Computed values

Q: What does GGA-PBEsol give for γ-triphosphorus pentanitride (Imm2) ((001)-plane biaxial strain: +1.2%)?
A: The E_strain is 4.328 meV/atom and the avg. in-plane stress (+ = tension) is 6.410 GPa.

Q: What does r²SCAN give for rock salt lead sulphide (+1.2% uniaxial strain parallel to [001])?
A: The lowest zone-center optical phonon frequency (negative if imaginary) is 29.98 cm⁻¹.

Task: estimate the HSE result for a 2D sheet of Hf4S5Se3.
Answer: computed lowest direct bandgap 1.604 eV

Task: estimate the PW91 result for Zr2PbBaO6 (Pmm2) ((001)-plane biaxial strain: +3%).
Answer: atomic volume 16 Å3/atom